Computed values

At the DFT-HSE06 level, the (010) surface of Pb2HgS3 in C2/m (14.8 Å film) shows an ionization energy of 5.39 eV.